Computed values

ordered In0.25Al0.75P (space group P3m1), +3% (11-20) biaxial strain by DFT-PBE → hole effective mass mh* harmonically averaged over directions 0.333 mₑ, elastic strain energy 18.68 meV per atom, mean in-plane stress (negative in compression) 4.453 GPa
In2Sc2YN5 (space group R3m), +3% (0001) biaxial strain, out-of-plane dimension fixed by WC → hole effective mass mh* harmonically averaged over directions 0.575 mₑ